Simulation summary

We ran evGW0 from r2SCAN on tetragonal thallium indium ditelluride and found that its minimum vertical QP gap in eigenvalue-only self-consistent GW with fixed W (evGW0) is 1.47 eV.

When hexagonal ZnRbSb (#194) is calculated with evGW0 from r2SCAN, the minimum vertical QP gap in eigenvalue-only self-consistent GW with fixed W (evGW0) is 1.42 eV.